Computed values

We ran r²SCAN on a free-standing 1.75 nm thick (001) film of Ni2Si (Pnma) (30 atomic layers, both faces Ni-terminated and cut 0.64 Å above the next Si layer, 300 K, current along [010], by projection on atomic spheres) and found that its G_layer/G_total (ballistic, layer 7 from the top, Ni) is 5.0 %, its G_layer/G_total (ballistic, layer 8 from the top, Si) is 0.7 %, its G_layer/G_total (ballistic, layer 9 from the top, Ni) is 4.6 %, its G_layer/G_total (ballistic, layer 10 from the top, Ni) is 4.6 %, its G_layer/G_total (ballistic, layer 11 from the top, Si) is 0.7 % and its G_layer/G_total (ballistic, layer 12 from the top, Ni) is 4.7 %.